First-principles data

Cr₄Mo₃ (space group C2/m) was studied in r2SCAN meta-GGA, where its volume equals 13 Å³/atom. ordered Sn₀.₅Ge₀.₅S (space group P4/mmm) was studied in r2SCAN meta-GGA, where its volume equals 22 Å³/atom. Within HSE06 hybrid DFT, Sn₂Zn₂SeTe₃ (space group P3m1) is found to have a calculated smallest direct gap of 1.237 eV. Within rVV10, C50H56F4N4O2 (space group P-1) is found to have a calculated band gap of 0.4 eV. CsCl-type ScAs was studied in r2SCAN meta-GGA, where its formation energy equals -1.0 eV/atom. As measured, ScAs (NaCl type, Fm-3m) has a formation enthalpy of -272.7 kJ/mol (298 K). InFeGaF₆ (space group C2) (moments aligned in the same direction) was studied in HISS, where its magnetic moment equals 0.4 μB/atom. CoPtIr2Si4 (space group Pm) was studied in DFT-LDA, where its density of states within about 0.2 eV of the Fermi level equals 0.262 states/eV per atom. Within PBEsol+D3, C₃₈H₂₂ (space group P2₁/c) (under 2 GPa pressure) is found to have a hole mass (harmonic mean over directions) of 2.459 m_e. Within MS0, Sr₄TiGeO₈ (space group Cmmm) (remark: doubtful) is found to have an electron effective mass of 1.80 m_e. Al₄AsP₃S₈Se₈ (space group C2) was studied in HSE06 hybrid DFT, where its calculated smallest direct gap equals 2.502 eV and its hole mass (harmonic mean over directions) equals 1.252 m_e. MnFePtNi (space group Pmmm) was studied in AM05, where its volume equals 12 Å³/atom. ScPtAgAl (space group F-43m) was studied in r²SCAN+D3(BJ)-ATM, where its volume equals 17 Å³/atom. Within PET-MAD-S 1.6 (machine-learned potential), Ga2InP2As (space group Pmm2) is found to have a volume of 23 Å³/atom. Sc2RuAu (space group Fm-3m) was studied in OFR2, where its density of states within about 0.2 eV of the Fermi level equals 0.555 states/eV per atom and its mean Fermi velocity equals 5.884 10⁵ m/s. VWMoPd (space group P4mm) (P4mm-ordered, unlike-pair fraction 43%) was studied in r²SCAN+SOC (remark: doubtful: it includes the strain energy of another functional's geometry), where its energy relative to the I4mm order equals -36.83 meV/atom. Within DFT-LDA, pyrite-type PtN₂ (biaxial ε∥ = -1%, (111) plane) is found to have a hole mass (harmonic mean over directions) of 0.279 m_e, an energy relative to the unstrained cell of 3.422 meV/atom and a mean in-plane stress, positive in tension of -5.825 GPa.